{"compound": "AgBiS2 (silver bismuth sulfide)", "space_group": "R-3m", "system": "(11-20) facet, 8.1 Å thick", "method": "PW91", "E_vac − E_CBM [eV]": 3.85}
{"compound": "Be2F6Zn", "space_group": "C222", "method": "SevenNet-l3i5+D3(BJ) (machine-learned potential)", "atomic volume [Å³ per atom]": 15.0}
{"compound": "HfSe2TaTe2", "space_group": "Pm", "system": "2D form, thickness of 3 layers", "method": "rVV10", "density of electronic states g(E) within roughly 0.2 eV on either side of the Fermi level [states/eV per atom]": 0.492}
{"compound": "CGeSi6(010)", "space_group": "Cm", "system": "7.4 Å thick", "method": "PBE", "average nearest-neighbor distance ⟨dNN⟩ [Å]": 2.117, "film thickness measured between the outermost atomic centers [Å]": 6.656, "smallest interatomic separation [Å]": 1.810}
{"compound": "ordered W0.5Mo0.5", "space_group": "Cmmm", "method": "PW91", "density of electronic states g(E) within roughly 0.2 eV on either side of the Fermi level [states/eV per atom]": 0.559, "⟨vF⟩ [10⁵ m/s]": 7.638}
{"compound": "tetragonal hafnium oxide(100)", "system": "5.3 Å thick", "method": "PBEsol", "ionization energy [eV]": 4.65}
{"compound": "ordered Zr0.5Ti0.5Si", "system": "(010)-cut slab, slab thickness of about 14 Å, surface indexed in the ordered cell", "method": "PBEsol", "work function Φ [eV]": 2.66}
{"compound": "CGe2Si", "space_group": "Cm", "system": "gallium substitutional on germanium (next to 3 C and 1 Ge), dopant: Ga, 25%", "method": "PBE", "density of electronic states g(E) within roughly 0.4 eV on either side of the Fermi level [states/eV per atom]": 0.133}
{"compound": "GeN4Si2", "space_group": "I-42d", "system": "aluminum substitutional on germanium, 1 out of 4", "method": "PBE", "cell parameter a [Å]": 6.584, "length of lattice vector c [Å]": 6.685, "average bond length at the dopant site (4 nearest neighbors) [Å]": 1.878, "change in average atomic volume [%]": 0.088}
{"compound": "KSn2AsBr2", "space_group": "P-6m2", "method": "PET-OMAD-S (machine-learned potential)", "remark": "without LO-TO splitting", "highest phonon wavenumber at q = 0 (without LO–TO splitting) [cm⁻¹]": 163}
{"compound": "Ca2Pt3O8", "space_group": "R-3m", "method": "HSE06", "theoretical band-gap energy [eV]": 2.91}
{"compound": "ordered Sn0.5Ge0.25Si0.25", "space_group": "Fmm2", "method": "LDA", "theoretical band-gap energy [eV]": 0.00}
{"compound": "CoFe", "space_group": "Cmme", "method": "revPBE", "total magnetic moment per atom [μB per atom]": 2.18, "expt.": "CoFe (Pm-3m): saturation moment per atom = 2.5 μB (0 K)"}
{"compound": "HfGeZrTiO8", "space_group": "Pm", "system": "N substituting for O (next to 1 Hf and 2 Ti), 12.5% N", "method": "PBEsol", "cell parameter a [Å]": 4.692, "cell parameter along the b axis [Å]": 3.109, "length of lattice vector c [Å]": 9.419, "average bond length at the dopant site (3 nearest neighbors) [Å]": 2.068, "change in average atomic volume [%]": 1.578}
{"compound": "MgNbO6Ta", "space_group": "P-421m", "system": "neutral niobium-on-tantalum antisite defect, 36-site supercell, all Δμ = 0 relative to the elemental phases", "method": "PBE", "remark": "doubtful: it includes the strain energy of another functional's geometry", "defect formation energy [eV]": 0.53}
{"compound": "wurtzite gallium phosphide(10-10)", "system": "10.0 Å thick", "method": "PBEsol", "surface energy σ [J/m2]": 0.75, "expt.": "GaP (F-43m): surface energy = 2 J/m² (single crystal, (111) face, indentation bend fracture)"}